Computed values

PET-OMat-S (machine-learned potential) gives Zn2GeS4 (space group I-42m) a cell volume per atom of 22.0 Å3/atom.

r2SCAN+D3(BJ) predicts that Hf2SiGeO8 (space group I-4m2) has a cell volume per atom of 11.1 Å3/atom.